r2SCAN ΔSCF on r2SCAN+rVV10 geometries predicts that a surface Hf atom (bonded to 4 O and 2 F, and to Cl of the adsorbate; 1.0 Å below the adsorbate-free surface's top heavy atom) beside intact adsorbed ZrCl4 on F-terminated monoclinic HfO₂(001) (7.6 bridging F/nm²) (coverage 0.95 × 10¹⁴ cm⁻²) (remark: its lab check passed, but had no case like this; one of several forms of this termination; the surface is metastable, as it has a lower form; less sure for a transition metal in a compound) has a hafnium 4f7/2 core-electron binding energy shift (ΔCEBE) from the same level in the substrate of 0.05 eV, a Hf 4f7/2 CLS in the initial-state approximation, relative to the substrate peak of -0.15 eV and a final-state relaxation term in BE(Hf 4f7/2) − BE(substrate Hf 4f7/2) of 0.20 eV.